DFT results

crystal; symmetry; system; method; heat of formation [eV atom⁻¹]; observed
Pt2PI; P-4m2; -; rev-vdW-DF2; -0.11; -
SrLaCuFeO5; Pmmm; -; r2SCAN+U; -2.44; -
Y4AsP3; C2/m; -; DFT-r2SCAN; -1.85; -
KPdIO5; Imma; -; r2SCAN+rVV10; -0.78; -
TlCuMn3Se4; Cmme; -; DFT-r2SCAN; -0.72; -
Ir3AsS4; C2; no spin; DFT-r2SCAN; -0.51; -
LiNiFe3O6; C2; -; r2SCAN+U; -1.62; -
YRhAs; P-62m; -; DFT-PBE; -1.12; -
Cs2NiAs2; Cmcm; -; r2SCANh; -0.58; -
GdAu4Si2; Cmmm; -; DFT-PBE; -0.47; -
ScIrH; P4/mmm; -; DFT-r2SCAN; -0.78; -
BaInSn; P63/mmc; -; DFT-r2SCAN; -0.70; -
Mn2ReN3; P63/mmc; -; DFT-r2SCAN; -0.40; -
VO2(M1); -; -; DFT-HSE06; -2.58; formation enthalpy = -341.1 kcal/mol for V2O4 (α, 298 K)
NH4CoCl3; P63; -; r2SCAN+rVV10; -0.83; -
garnet-type Ca3Sc2Ge3O12; -; -; DFT-r2SCAN; -2.93; -
Co2WCl7; P2/c; -; r2SCAN+U; -1.05; -
ScCrO3; R3c; -; r2SCAN+U; -3.13; -
VP2O7; P21/m; -; DFT-PBE; -2.02; -
Rh6Ga3Si; Pmn21; -; DFT-r2SCAN; -0.67; -
CuCd2InS4; I-42m; -; r2SCAN+rVV10; -0.70; -
Pr10Si6O20(CN2)N4; P-1; -; DFT-r2SCAN; -2.96; -
Cs5Te3; I4/m; -; r2SCAN+rVV10; -1.23; -
GaAlTe2; Cm; -; r2SCAN+D4; -0.45; -
Fe3SnSb2; Cmmm; -; DFT-PBEsol; 0.04; -
Cs2NiH6Kr; Fm-3m; spin-unpolarized; r2SCAN+rVV10; -0.26; -
Na2PbBr4; Fd-3m; -; r2SCAN+rVV10; -1.39; -
Li6Ba10W5O28; I-4; -; DFT-HSE06; -2.54; -
KNp2O7; Cmcm; -; DFT-r2SCAN; -2.63; -
Ta2NiB2; P4/mbm; -; DFT-PBE; -0.65; -
KFeP; P4/nmm; spin-unpolarized; DFT-r2SCAN; -0.37; -
Eu3TlC; Pm-3m; -; DFT-r2SCAN; -0.12; -